Calculated properties

gallium(III) nitride, Ga_i–P_N, N↑ − N↓ equivalent to 0 μB at q = +3 and 1 μB at q = +2, higher-lying local minimum at q = +2 by HISS (remark: one charge is never the lowest (negative U); this method missed its lab check) -> trap level Et − Ev (2+/3+) 2.65 eV, trap depth Ec − Et (2+/3+) 1.41 eV
aluminium nitride, Zn_Al–Be_Al, lowest-energy configuration for each charge state by DD-r²SCAN (remark: the spin is unsure; not checked against measurements) -> trap level Et − Ev (−/0) 1.36 eV, rate of change with pressure of ET − EV for the (0/-1) level -14 meV/GPa, pressure coefficient of the (0/-1) transition level relative to the conduction band, as depth below the CBM 58 meV/GPa
β-carborundum, Rh_Si, spin magnetic moments of 0 and 1 μB in charge states +1 and 0, respectively by r²SCAN (remark: this method missed its lab check) -> trap level Et − Ev (0/+) 1.37 eV, trap depth Ec − Et (0/+) 0.35 eV
hafnium dioxide (Pca21, no. 29), Sr_Hf, spin magnetic moments of 1 and 0 μB in charge states +1 and 0, respectively by HISS (remark: the same atoms are lower as another defect; this method missed its lab check) -> trap level Et − Ev (0/+) 1.21 eV, trap depth Ec − Et (0/+) 5.76 eV
alpha-aluminium oxide (R-3c, no. 167), H_i–Ga_Al, lowest-energy configuration for each charge state by HSE06 (remark: not checked against measurements) -> trap level Et − Ev (−/+) 5.34 eV, rate of change with pressure of ET − EV for the (+1/-1) level 6 meV/GPa, pressure coefficient of the (+1/-1) transition level relative to the conduction band, as depth below the CBM 45 meV/GPa
hafnium zirconate (Pc, no. 7), H_i–V_O, O site, 2 Hf + 1 Zr neighbours at a mean 2.11 Å, net moment 1 μB at charge +2 and 0 μB at charge +1, metastable form at charge +1 by r²SCAN (remark: one charge is never the lowest (negative U); the pair isn't bound at some charges; this method missed its lab check) -> trap level Et − Ev (+/2+) 3.32 eV, trap depth Ec − Et (+/2+) 1.15 eV
AlGa3P4 (P-43m, no. 215), Ir_Ga, chemically ordered alloy by DD-RSH-CAM (remark: spin-orbit coupling matters here, and is left out; less sure for a partly filled d or f shell; a lower state may be missing) -> trap level Et − Ev (0/+) 0.75 eV, trap depth Ec − Et (0/+) 1.62 eV, trap level Et − Ev (−/0) 1.38 eV, trap depth Ec − Et (−/0) 0.99 eV
silicon carbodiimide nitride (Aea2, no. 41), Ir_Si by G0W0 from r²SCAN + r²SCAN relaxation energies (remark: spin-orbit coupling matters here, and is left out; less sure for a partly filled d or f shell; a charge may not be stable; an unsure finite-size correction; the carriers may be the host's own; the host's gap may be too narrow; not converged with the cell's size; not checked against measurements) -> trap level Et − Ev (4−/3−) 6.28 eV
zircon-type hafnium orthosilicate, Y_Hf–Y_Hf, lowest-energy configuration for each charge state by HSE06 (remark: not checked against measurements) -> trap level Et − Ev (−/0) 0.53 eV, rate of change with pressure of ET − EV for the (0/-1) level -2 meV/GPa, pressure coefficient of the (0/-1) transition level relative to the conduction band, as depth below the CBM 26 meV/GPa
β-gallia (C2/m, no. 12), Zr_Ga–Li_Ga, lowest-energy configuration for each charge state by r²SCAN (remark: its two charges lie on unlike sites or axes; not checked against measurements) -> trap level Et − Ev (−/0) 0.48 eV, rate of change with pressure of ET − EV for the (0/-1) level 17 meV/GPa, pressure coefficient of the (0/-1) transition level relative to the conduction band, as depth below the CBM 28 meV/GPa
gallium(III) arsenide, H_i–V_As, N↑ − N↓ equivalent to 0 μB at q = +2 and 1 μB at q = +1, higher-lying local minimum at q = +1 by r²SCAN (remark: one charge is never the lowest (negative U); this method missed its lab check) -> trap level Et − Ev (+/2+) 0.52 eV, trap depth Ec − Et (+/2+) 0.44 eV